Calculated properties

NaLi2Rh3S6 (R-3, no. 148)
functional: HSE06 hybrid DFT
theoretical smallest valence-to-conduction band gap at the same k-point: 2.149 eV
directionally averaged hole effective mass (harmonic mean): 1.466 m₀

Sc3InS6 (Cmc21, no. 36)
functional: HSE06 hybrid DFT
theoretical smallest valence-to-conduction band gap at the same k-point: 2.767 eV

ordered Cd0.25Hg0.5Zn0.25Te (I-4, no. 82)
functional: sX-LDA
theoretical smallest valence-to-conduction band gap at the same k-point: 0.736 eV

C10H2F2O2S2 (C2/c, no. 15)
functional: DD-r²SCANH
theoretical smallest valence-to-conduction band gap at the same k-point: 2.902 eV